TlLi2BiCl6 in R-3 by MS-PBEl (remark: doubtful: it includes the strain energy of another functional's geometry) -> formation energy from the elements -1.30 eV atom⁻¹